Simulation summary

Q: What does transition-state theory on ωB97M-V//r2SCAN+rVV10 give for the reaction O-H* + Ru(tmm)(CO)3 → O-Ru(CO)3(tmm·H)* (Ru(tmm)(CO)3 = tricarbonyl(trimethylenemethane)ruthenium) at a full inhibitor layer of (dimethylamino)dimethyl(octyl)silane (bound by SiMe2(nOct)(NMe2) + H* → SiC10H23* + C2H7N; 0.7 per nm²) on amorphous SiO2 with a methylated surface, used as a model of SiOCH, having 2.8 Si-CH3 and 1.4 OH per square nanometer (1.45 nm² cell, gas at 10 Pa) (remark: not checked against measurements; one patch of a glass that a learned potential made; the product can fall back, so it assumes a further step that takes 1 s; the slab may have a lower form; with estimated vibrations)?
A: The log₁₀ of the net reaction rate per surface site (s⁻¹) at 150 °C, side reactions ignored is -28.0, the log₁₀ of the net reaction rate per surface site (s⁻¹) at 250 °C, side reactions ignored is -25.3 and the log₁₀ of the net reaction rate per surface site (s⁻¹) at 350 °C, side reactions ignored is -23.5.